Within LDA, W2S3Se [P-6m2] (P-6m2 order with 15% unlike pairs) (remark: doubtful: it includes the strain energy of another functional's geometry) is found to have an energy relative to the ordered P3m1 structure of 2.171 meV per atom.
Within PET-MAD-S 1.6+D3(BJ) (machine-learned potential), ordered SnS0.5Se1.5 [P-3m1] (P-3m1-ordered, unlike-pair fraction 12%) is found to have an energy relative to the ordered P3m1 structure of 0.735 meV per atom.